Relaxed structures from a DFT study of a Si vacancy near the interface of pseudomorphic Ge on Si(001)

They can include metastable forms and reference structures, such as a clean host or a free molecule. Learned potentials proposed many of the starting structures, and made any amorphous part.

A periodic cell (Ge120Si119, charge +1, net moment 1 μB), relaxed in r2SCAN:
239
Lattice="12.174 0 0 0 12.174 0 0 0 33.8162" pbc="T T T"
Ge 7.922 0.627 0.701
Ge 11.572 1.841 0.706
Ge 3.051 3.058 0.705
Ge 6.702 4.276 0.703
Ge 10.352 5.493 0.705
Ge 1.829 6.709 0.708
Ge 5.484 7.927 0.705
Ge 9.134 9.145 0.706
Ge 0.613 10.361 0.708
Ge 4.268 11.579 0.706
Ge 0.001 0.012 2.173
Ge 3.654 1.229 2.172
Ge 7.307 2.447 2.171
Ge 10.958 3.664 2.172
Ge 2.437 4.881 2.172
Ge 6.088 6.099 2.171
Ge 9.739 7.316 2.172
Ge 1.217 8.533 2.175
Ge 4.871 9.75 2.173
Ge 8.523 10.971 2.171
Ge 1.828 0.615 3.63
Ge 5.482 1.833 3.629
Ge 9.133 3.05 3.63
Ge 0.612 4.268 3.629
Ge 4.264 5.486 3.629
Ge 7.914 6.702 3.629
Ge 11.565 7.919 3.631
Ge 3.044 9.137 3.63
Ge 6.697 10.356 3.628
Ge 10.349 11.572 3.63
Ge 6.084 0.004 5.096
Ge 9.736 1.221 5.097
Ge 1.216 2.44 5.095
Ge 4.869 3.658 5.094
Ge 8.521 4.875 5.095
Ge 12.172 6.091 5.096
Ge 3.65 7.309 5.095
Ge 7.301 8.527 5.094
Ge 10.952 9.743 5.096
Ge 2.431 10.96 5.096
Ge 7.91 0.605 6.555
Ge 11.564 1.825 6.553
Ge 3.044 3.043 6.552
Ge 6.697 4.26 6.553
Ge 10.347 5.478 6.554
Ge 1.825 6.695 6.554
Ge 5.476 7.912 6.553
Ge 9.126 9.128 6.554
Ge 0.605 10.345 6.554
Ge 4.258 11.563 6.553
Ge 3.648 1.215 8.02
Ge 7.301 2.432 8.021
Ge 10.953 3.65 8.021
Ge 2.433 4.867 8.02
Ge 6.083 6.084 8.021
Ge 9.733 7.301 8.022
Ge 1.209 8.517 8.022
Ge 4.861 9.734 8.022
Ge 8.511 10.949 8.025
Ge 12.166 12.171 8.021
Ge 1.821 0.599 9.476
Ge 5.475 1.816 9.477
Ge 9.128 3.034 9.48
Ge 0.607 4.254 9.477
Ge 4.26 5.468 9.481
Ge 7.909 6.685 9.482
Ge 11.559 7.903 9.482
Ge 3.037 9.118 9.48
Ge 6.686 10.332 9.484
Ge 10.34 11.556 9.479
Ge 9.73 1.207 10.949
Ge 1.212 2.426 10.943
Ge 4.868 3.64 10.949
Ge 12.168 6.075 10.948
Ge 3.643 7.29 10.949
Ge 10.943 9.728 10.948
Ge 2.424 10.945 10.945
Ge 6.078 12.163 10.947
Ge 8.517 4.858 10.95
Ge 7.289 8.503 10.956
Ge 7.903 0.593 12.406
Ge 11.562 1.809 12.4
Ge 3.038 3.026 12.402
Ge 6.694 4.241 12.411
Ge 10.345 5.459 12.408
Ge 1.82 6.677 12.408
Ge 5.465 7.883 12.418
Ge 9.118 9.115 12.408
Ge 0.598 10.331 12.402
Ge 4.252 11.546 12.402
Ge 3.641 1.199 13.868
Ge 7.301 2.416 13.881
Ge 10.954 3.63 13.874
Ge 2.427 4.846 13.875
Ge 6.067 6.05 13.891
Ge 9.727 7.286 13.868
Ge 1.204 8.504 13.868
Ge 4.855 9.719 13.87
Ge 8.504 10.941 13.874
Ge 12.165 12.157 13.868
Ge 1.818 0.583 15.326
Ge 5.462 1.807 15.327
Ge 9.134 3.016 15.335
Ge 0.607 4.229 15.333
Ge 7.903 6.67 15.324
Ge 11.555 7.89 15.324
Ge 3.031 9.107 15.325
Ge 6.676 10.33 15.331
Ge 10.338 11.546 15.322
Ge 4.241 5.424 15.357
Ge 9.741 1.187 16.808
Ge 1.212 2.399 16.809
Ge 4.832 3.585 16.846
Ge 8.511 4.845 16.79
Ge 12.165 6.061 16.787
Ge 3.641 7.279 16.792
Ge 7.289 8.499 16.787
Ge 10.945 9.72 16.785
Ge 2.42 10.93 16.797
Ge 6.057 12.16 16.797
Si 7.89 0.595 18.183
Si 11.574 1.788 18.222
Si 6.682 4.237 18.193
Si 10.34 5.455 18.19
Si 1.821 6.658 18.188
Si 5.465 7.89 18.191
Si 9.117 9.113 18.183
Si 0.594 10.323 18.196
Si 4.234 11.541 18.215
Si 3.004 2.938 18.28
Si 7.278 2.413 19.547
Si 10.947 3.627 19.548
Si 6.082 6.071 19.542
Si 9.736 7.29 19.538
Si 1.218 8.497 19.542
Si 8.485 10.94 19.527
Si 2.427 4.833 19.555
Si 4.846 9.717 19.554
Si 0.005 12.126 19.596
Si 3.562 1.071 19.7
Si 5.449 1.801 20.914
Si 9.11 3.032 20.902
Si 0.605 4.218 20.907
Si 4.259 5.467 20.896
Si 7.911 6.691 20.895
Si 11.566 7.9 20.892
Si 3.024 9.119 20.893
Si 6.675 10.339 20.899
Si 10.302 11.554 20.878
Si 1.742 0.342 21.171
Si 3.666 7.317 22.243
Si 7.332 8.531 22.248
Si 11.01 9.77 22.225
Si 9.731 1.212 22.256
Si 1.211 2.376 22.278
Si 4.863 3.646 22.262
Si 8.521 4.87 22.255
Si 0.013 6.073 22.253
Si 6.067 12.161 22.265
Si 0.769 10.569 23.353
Si 7.904 0.616 23.616
Si 11.538 1.867 23.63
Si 3.031 3.058 23.616
Si 6.693 4.271 23.611
Si 10.349 5.499 23.607
Si 1.838 6.731 23.596
Si 5.497 7.931 23.604
Si 9.172 9.161 23.599
Si 4.247 11.587 23.624
Si 1.283 8.674 24.815
Si 0.036 0.025 24.914
Si 3.654 1.236 24.969
Si 7.305 2.448 24.97
Si 10.947 3.691 24.98
Si 2.439 4.902 24.964
Si 6.1 6.107 24.965
Si 9.762 7.338 24.955
Si 4.879 9.763 24.952
Si 8.539 10.972 24.961
Si 11.623 8.005 26.237
Si 1.828 0.638 26.321
Si 5.485 1.847 26.331
Si 9.129 3.067 26.331
Si 0.616 4.294 26.322
Si 4.27 5.503 26.322
Si 7.932 6.723 26.318
Si 3.051 9.165 26.299
Si 6.711 10.37 26.318
Si 10.38 11.581 26.296
Si 0.029 6.158 27.634
Si 6.097 0.017 27.68
Si 9.762 1.234 27.666
Si 1.224 2.465 27.681
Si 4.878 3.678 27.686
Si 8.53 4.899 27.684
Si 3.653 7.335 27.667
Si 7.315 8.543 27.679
Si 10.979 9.766 27.663
Si 2.444 10.983 27.674
Si 7.932 0.626 29.031
Si 11.576 1.851 29.039
Si 3.052 3.067 29.042
Si 6.705 4.288 29.044
Si 10.373 5.528 29.011
Si 1.836 6.726 29.034
Si 5.482 7.939 29.033
Si 9.149 9.154 29.029
Si 0.622 10.372 29.038
Si 4.269 11.586 29.04
Si 0.009 0.023 30.4
Si 3.661 1.238 30.4
Si 7.318 2.454 30.393
Si 10.971 3.691 30.382
Si 2.44 4.895 30.396
Si 6.089 6.113 30.399
Si 9.75 7.329 30.395
Si 1.225 8.546 30.401
Si 4.876 9.76 30.401
Si 8.536 10.976 30.395
Si 9.145 3.073 31.75
Si 1.835 0.627 31.763
Si 5.491 1.844 31.758
Si 0.617 4.283 31.759
Si 4.266 5.5 31.761
Si 7.921 6.718 31.756
Si 11.573 7.934 31.762
Si 3.051 9.149 31.764
Si 6.706 10.366 31.758
Si 10.358 11.585 31.761
Si 6.095 0.017 33.116
Si 9.749 1.242 33.111
Si 1.223 2.454 33.117
Si 4.876 3.669 33.115
Si 8.526 4.89 33.114
Si 0.004 6.105 33.118
Si 3.655 7.322 33.121
Si 7.31 8.54 33.117
Si 10.962 9.757 33.12
Si 2.44 10.974 33.121

A periodic cell (Ge120Si119, charge +1, net moment 1 μB), relaxed in r2SCAN:
239
Lattice="12.174 0 0 0 12.174 0 0 0 33.8162" pbc="T T T"
Ge 7.905 0.596 0.706
Ge 11.556 1.814 0.704
Ge 3.036 3.032 0.707
Ge 6.687 4.248 0.705
Ge 10.337 5.465 0.703
Ge 1.814 6.684 0.704
Ge 5.468 7.9 0.706
Ge 9.118 9.114 0.701
Ge 0.598 10.336 0.705
Ge 4.252 11.554 0.708
Ge 3.648 1.208 2.174
Ge 7.3 2.425 2.172
Ge 10.951 3.642 2.171
Ge 2.428 4.861 2.172
Ge 6.082 6.077 2.172
Ge 9.733 7.294 2.17
Ge 1.211 8.512 2.172
Ge 4.865 9.729 2.173
Ge 8.516 10.944 2.17
Ge 12.169 12.165 2.172
Ge 1.822 0.604 3.629
Ge 5.475 1.822 3.63
Ge 9.126 3.038 3.629
Ge 0.602 4.255 3.628
Ge 4.254 5.473 3.629
Ge 7.907 6.691 3.63
Ge 11.558 7.908 3.629
Ge 3.038 9.126 3.63
Ge 6.691 10.343 3.63
Ge 10.343 11.559 3.627
Ge 6.089 -0.001 5.096
Ge 9.739 1.215 5.094
Ge 1.216 2.432 5.094
Ge 4.868 3.65 5.095
Ge 8.519 4.866 5.094
Ge 12.171 6.083 5.094
Ge 3.65 7.301 5.095
Ge 7.304 8.52 5.097
Ge 10.956 9.737 5.095
Ge 2.436 10.955 5.096
Ge 7.915 0.613 6.554
Ge 11.565 1.829 6.553
Ge 3.042 3.045 6.553
Ge 6.693 4.263 6.554
Ge 10.344 5.48 6.553
Ge 1.822 6.697 6.552
Ge 5.476 7.915 6.553
Ge 9.131 9.136 6.555
Ge 0.609 10.352 6.553
Ge 4.263 11.57 6.554
Ge 0.006 0.007 8.022
Ge 3.658 1.224 8.023
Ge 7.308 2.441 8.022
Ge 10.957 3.657 8.021
Ge 2.433 4.873 8.02
Ge 6.087 6.09 8.021
Ge 9.74 7.309 8.021
Ge 1.22 8.527 8.019
Ge 4.875 9.745 8.021
Ge 8.53 10.966 8.025
Ge 1.831 0.622 9.48
Ge 5.483 1.837 9.482
Ge 9.133 3.054 9.482
Ge 0.607 4.272 9.481
Ge 4.26 5.486 9.477
Ge 7.914 6.706 9.479
Ge 11.567 7.924 9.477
Ge 3.047 9.142 9.476
Ge 6.702 10.359 9.479
Ge 10.356 11.583 9.484
Ge 6.1 0.013 10.948
Ge 1.224 2.45 10.95
Ge 4.874 3.665 10.949
Ge 0 6.1 10.949
Ge 3.655 7.314 10.943
Ge 7.312 8.534 10.948
Ge 10.965 9.752 10.946
Ge 2.445 10.97 10.945
Ge 9.753 1.238 10.956
Ge 8.524 4.882 10.95
Ge 7.925 0.625 12.408
Ge 11.578 1.857 12.418
Ge 3.048 3.063 12.409
Ge 6.698 4.281 12.408
Ge 10.348 5.498 12.411
Ge 1.83 6.714 12.402
Ge 5.481 7.931 12.4
Ge 9.141 9.146 12.406
Ge 0.617 10.368 12.402
Ge 4.271 11.583 12.402
Ge 0.014 0.021 13.871
Ge 3.665 1.237 13.87
Ge 7.317 2.454 13.869
Ge 10.975 3.69 13.892
Ge 2.441 4.894 13.876
Ge 6.089 6.11 13.874
Ge 9.742 7.324 13.882
Ge 1.228 8.541 13.868
Ge 4.879 9.757 13.868
Ge 8.539 10.972 13.874
Ge 1.838 0.634 15.325
Ge 5.49 1.85 15.324
Ge 9.14 3.07 15.326
Ge 4.262 5.512 15.333
Ge 7.909 6.724 15.336
Ge 11.582 7.932 15.328
Ge 3.051 9.158 15.327
Ge 6.707 10.367 15.322
Ge 10.367 11.584 15.331
Ge 0.628 4.315 15.358
Ge 6.1 0.02 16.785
Ge 9.755 1.24 16.789
Ge 1.229 2.461 16.793
Ge 4.878 3.68 16.788
Ge 8.532 4.895 16.792
Ge 0.037 6.154 16.846
Ge 3.657 7.341 16.809
Ge 7.3 8.553 16.81
Ge 10.986 9.754 16.797
Ge 2.449 10.984 16.798
Si 7.927 0.627 18.184
Si 11.58 1.849 18.192
Si 3.049 3.084 18.188
Si 6.703 4.286 18.192
Si 10.361 5.503 18.194
Si 5.467 7.953 18.224
Si 9.153 9.145 18.184
Si 0.635 10.372 18.214
Si 4.278 11.591 18.195
Si 1.864 6.802 18.28
Si 3.654 1.245 19.539
Si 7.308 2.451 19.538
Si 10.962 3.668 19.543
Si 9.764 7.327 19.549
Si 8.557 10.973 19.528
Si 0.024 0.021 19.555
Si 2.442 4.907 19.555
Si 6.095 6.114 19.551
Si 4.86 9.79 19.6
Si 1.306 8.668 19.7
Si 1.852 0.616 20.89
Si 5.478 1.842 20.892
Si 9.133 3.049 20.896
Si 0.612 4.27 20.897
Si 4.262 5.526 20.909
Si 7.932 6.709 20.903
Si 11.594 7.939 20.915
Si 6.74 10.361 20.879
Si 10.369 11.573 20.901
Si 3.12 9.408 21.173
Si 9.713 1.209 22.249
Si 1.205 2.418 22.243
Si 6.034 12.147 22.227
Si 4.855 3.669 22.253
Si 8.521 4.87 22.255
Si 0.006 6.093 22.263
Si 3.654 7.372 22.279
Si 7.31 8.528 22.257
Si 10.974 9.751 22.268
Si 4.101 11.351 23.352
Si 7.873 0.581 23.599
Si 11.548 1.807 23.604
Si 3.031 3.01 23.596
Si 6.692 4.243 23.607
Si 10.349 5.469 23.612
Si 1.837 6.683 23.618
Si 5.502 7.877 23.631
Si 9.138 9.124 23.616
Si 0.628 10.325 23.618
Si 3.586 1.068 24.816
Si 4.83 9.719 24.914
Si 7.279 2.403 24.955
Si 10.943 3.632 24.964
Si 2.429 4.838 24.964
Si 6.093 6.051 24.98
Si 9.736 7.292 24.971
Si 1.21 8.504 24.972
Si 8.503 10.942 24.962
Si 12.164 12.147 24.951
Si 5.419 1.737 26.237
Si 1.816 0.575 26.297
Si 9.11 3.017 26.318
Si 0.597 4.238 26.322
Si 4.251 5.447 26.322
Si 7.911 6.673 26.331
Si 11.556 7.892 26.333
Si 3.039 9.103 26.32
Si 6.661 10.335 26.296
Si 10.332 11.545 26.317
Si 4.838 3.583 27.634
Si 9.725 1.197 27.679
Si 1.213 2.405 27.666
Si 8.51 4.841 27.683
Si 12.161 6.061 27.687
Si 3.642 7.277 27.681
Si 7.278 8.507 27.666
Si 10.942 9.723 27.681
Si 2.422 10.932 27.673
Si 6.061 12.149 27.663
Si 7.892 0.588 29.028
Si 11.558 1.802 29.032
Si 3.031 3.015 29.033
Si 6.668 4.213 29.011
Si 10.334 5.451 29.045
Si 1.815 6.674 29.042
Si 5.464 7.89 29.039
Si 9.108 9.115 29.031
Si 0.597 10.329 29.039
Si 4.245 11.542 29.037
Si 3.641 1.195 30.4
Si 7.289 2.411 30.395
Si 10.95 3.626 30.399
Si 2.426 4.846 30.396
Si 6.069 6.049 30.381
Si 9.721 7.286 30.393
Si 1.205 8.503 30.4
Si 4.857 9.718 30.399
Si 8.504 10.939 30.395
Si 12.164 12.155 30.4
Si 7.895 6.668 31.749
Si 1.816 0.592 31.763
Si 5.466 1.807 31.761
Si 9.119 3.022 31.756
Si 0.6 4.241 31.76
Si 4.249 5.458 31.759
Si 11.549 7.897 31.757
Si 3.031 9.113 31.762
Si 6.682 10.33 31.761
Si 10.334 11.549 31.757
Si 9.729 1.201 33.117
Si 1.21 2.419 33.12
Si 4.861 3.636 33.118
Si 8.513 4.851 33.113
Si 12.163 6.071 33.114
Si 3.643 7.287 33.116
Si 7.291 8.499 33.111
Si 10.944 9.724 33.115
Si 2.425 10.941 33.12
Si 6.078 12.158 33.12

A periodic cell (Ge120Si119, charge +2), relaxed in r2SCAN:
239
Lattice="12.174 0 0 0 12.174 0 0 0 33.8162" pbc="T T T"
Ge 7.915 0.613 0.687
Ge 11.564 1.828 0.691
Ge 3.044 3.044 0.694
Ge 6.695 4.261 0.688
Ge 10.342 5.479 0.688
Ge 1.82 6.695 0.694
Ge 5.474 7.911 0.691
Ge 9.123 9.127 0.687
Ge 0.603 10.348 0.695
Ge 4.261 11.565 0.695
Ge 12.172 0.002 2.166
Ge 3.653 1.218 2.167
Ge 7.304 2.435 2.162
Ge 10.953 3.654 2.162
Ge 2.433 4.87 2.165
Ge 6.086 6.086 2.163
Ge 9.735 7.303 2.163
Ge 1.213 8.521 2.167
Ge 4.868 9.738 2.166
Ge 8.52 10.956 2.159
Ge 1.826 0.61 3.62
Ge 5.48 1.827 3.62
Ge 9.13 3.044 3.619
Ge 0.606 4.261 3.618
Ge 4.259 5.478 3.619
Ge 7.909 6.696 3.62
Ge 11.559 7.912 3.62
Ge 3.04 9.13 3.621
Ge 6.695 10.35 3.619
Ge 10.345 11.564 3.619
Ge 6.088 0.001 5.096
Ge 9.738 1.216 5.095
Ge 1.216 2.436 5.094
Ge 4.87 3.653 5.094
Ge 8.52 4.869 5.093
Ge 12.17 6.086 5.094
Ge 3.65 7.303 5.095
Ge 7.303 8.522 5.095
Ge 10.953 9.738 5.096
Ge 2.434 10.957 5.096
Ge 11.565 1.827 6.55
Ge 3.044 3.044 6.548
Ge 1.822 6.695 6.549
Ge 7.914 0.608 6.554
Ge 6.696 4.261 6.551
Ge 10.344 5.478 6.55
Ge 5.476 7.912 6.55
Ge 9.127 9.131 6.554
Ge 0.606 10.348 6.551
Ge 4.261 11.566 6.551
Ge -0.001 0.001 8.029
Ge 3.654 1.219 8.028
Ge 7.306 2.436 8.03
Ge 10.955 3.653 8.029
Ge 2.433 4.869 8.027
Ge 6.086 6.085 8.029
Ge 9.735 7.302 8.03
Ge 1.213 8.52 8.028
Ge 4.869 9.737 8.029
Ge 8.521 10.956 8.036
Ge 1.827 0.612 9.482
Ge 5.48 1.826 9.485
Ge 9.131 3.046 9.488
Ge 0.607 4.263 9.481
Ge 4.26 5.476 9.482
Ge 7.91 6.694 9.488
Ge 11.561 7.913 9.485
Ge 3.041 9.128 9.482
Ge 6.694 10.341 9.49
Ge 10.348 11.572 9.49
Ge 9.745 1.226 10.972
Ge 1.219 2.439 10.958
Ge 4.869 3.651 10.962
Ge 8.52 4.869 10.969
Ge 12.171 6.087 10.963
Ge 3.648 7.299 10.958
Ge 7.298 8.512 10.972
Ge 10.952 9.74 10.962
Ge 2.434 10.956 10.956
Ge 6.091 12.172 10.963
Ge 7.915 0.608 12.422
Ge 11.573 1.842 12.427
Ge 3.041 3.046 12.416
Ge 6.692 4.26 12.422
Ge 10.349 5.48 12.421
Ge 1.826 6.694 12.416
Ge 5.468 7.898 12.427
Ge 9.127 9.131 12.422
Ge 0.608 10.35 12.412
Ge 4.26 11.564 12.412
Ge 0.005 0.004 13.886
Ge 3.649 1.216 13.883
Ge 7.305 2.434 13.895
Ge 10.974 3.671 13.911
Ge 2.433 4.869 13.895
Ge 6.066 6.068 13.911
Ge 9.736 7.304 13.896
Ge 1.22 8.523 13.883
Ge 4.864 9.735 13.886
Ge 8.522 10.956 13.9
Ge 1.827 0.608 15.346
Ge 5.466 1.829 15.342
Ge 9.137 3.045 15.339
Ge 7.902 6.695 15.339
Ge 11.575 7.912 15.341
Ge 3.041 9.133 15.345
Ge 6.683 10.351 15.347
Ge 10.36 11.563 15.346
Ge 0.626 4.29 15.381
Ge 4.24 5.451 15.382
Ge 6.056 0.004 16.814
Ge 9.742 1.215 16.808
Ge 1.218 2.43 16.823
Ge 8.52 4.87 16.802
Ge 3.649 7.309 16.823
Ge 7.298 8.524 16.81
Ge 10.986 9.735 16.814
Ge 2.434 10.956 16.822
Ge 4.834 3.605 16.863
Ge 0.033 6.134 16.862
Si 7.896 0.615 18.183
Si 11.565 1.83 18.216
Si 6.691 4.252 18.201
Si 10.35 5.489 18.201
Si 5.474 7.912 18.22
Si 9.145 9.126 18.184
Si 0.626 10.353 18.247
Si 4.242 11.561 18.248
Si 3.004 2.966 18.299
Si 1.862 6.776 18.298
Si 8.519 10.957 19.506
Si 12.16 0.002 19.587
Si 7.272 2.422 19.553
Si 10.939 3.656 19.552
Si 2.433 4.87 19.571
Si 6.101 6.084 19.554
Si 9.768 7.318 19.553
Si 4.877 9.739 19.593
Si 3.536 1.089 19.725
Si 1.331 8.65 19.724
Si 5.442 1.795 20.917
Si 9.105 3.041 20.902
Si 0.593 4.26 20.904
Si 4.273 5.481 20.906
Si 7.935 6.7 20.902
Si 11.598 7.945 20.915
Si 6.737 10.341 20.878
Si 10.303 11.575 20.875
Si 1.674 0.386 21.184
Si 3.188 9.355 21.19
Si 10.964 9.785 22.236
Si 6.076 12.13 22.24
Si 9.71 1.217 22.252
Si 1.169 2.418 22.266
Si 4.857 3.642 22.262
Si 8.52 4.87 22.259
Si 0.01 6.098 22.262
Si 3.698 7.323 22.269
Si 7.331 8.524 22.254
Si 0.703 10.601 23.344
Si 4.164 11.311 23.347
Si 7.891 0.591 23.611
Si 11.512 1.872 23.628
Si 3.018 3.014 23.594
Si 6.694 4.242 23.608
Si 10.346 5.498 23.608
Si 1.848 6.724 23.596
Si 5.529 7.869 23.631
Si 9.152 9.149 23.612
Si 3.599 1.061 24.795
Si 1.267 8.678 24.794
Si 12.161 0.028 24.921
Si 4.882 9.714 24.924
Si 7.286 2.413 24.959
Si 10.925 3.686 24.981
Si 2.433 4.868 24.953
Si 6.114 6.053 24.982
Si 9.754 7.327 24.959
Si 8.521 10.957 24.965
Si 5.42 1.747 26.227
Si 11.619 7.992 26.228
Si 1.823 0.598 26.273
Si 9.106 3.044 26.325
Si 0.606 4.273 26.311
Si 4.259 5.466 26.311
Si 7.933 6.695 26.326
Si 3.044 9.142 26.273
Si 6.692 10.347 26.305
Si 10.351 11.566 26.302
Si 1.225 2.431 27.648
Si 4.846 3.599 27.622
Si 0.019 6.139 27.622
Si 3.64 7.308 27.648
Si 9.742 1.218 27.665
Si 8.52 4.869 27.684
Si 7.298 8.521 27.666
Si 10.967 9.748 27.657
Si 2.432 10.956 27.651
Si 6.072 12.166 27.656
Si 7.907 0.606 29.014
Si 11.574 1.825 29.016
Si 3.039 3.035 29.02
Si 6.673 4.236 29.001
Si 10.365 5.503 29.002
Si 1.826 6.704 29.02
Si 5.464 7.914 29.016
Si 9.133 9.133 29.016
Si 0.614 10.352 29.023
Si 4.252 11.561 29.023
Si 0.002 0.002 30.386
Si 3.65 1.213 30.387
Si 7.302 2.432 30.38
Si 10.971 3.665 30.365
Si 2.432 4.869 30.376
Si 6.068 6.073 30.365
Si 9.737 7.308 30.38
Si 1.215 8.525 30.387
Si 4.862 9.736 30.386
Si 8.519 10.957 30.379
Si 5.478 1.823 31.746
Si 9.137 3.052 31.728
Si 0.611 4.262 31.744
Si 4.253 5.477 31.744
Si 7.901 6.687 31.728
Si 11.561 7.916 31.747
Si 6.692 10.345 31.743
Si 10.346 11.568 31.743
Si 1.826 0.609 31.752
Si 3.039 9.13 31.752
Si 9.741 1.225 33.096
Si 1.218 2.437 33.106
Si 4.868 3.651 33.103
Si 8.519 4.87 33.095
Si 12.171 6.088 33.103
Si 3.647 7.302 33.107
Si 7.298 8.514 33.096
Si 10.952 9.741 33.105
Si 2.432 10.956 33.111
Si 6.087 12.171 33.105
